Mo2Se3Te (space group P3m1), neutral Se vacancy (site 3 of 3), 24-atom cell, from the pure elements | MACE-MPA-0+D3(BJ) (machine-learned potential) | formation energy 3.08 eV
ordered Sn₀.₅Ge₀.₅P₀.₅As₀.₅ (space group #8), neutral Ge interstitial (Geᵢ), 36-atom cell, from the pure elements | PBEsol (remark: doubtful) | formation energy 1.38 eV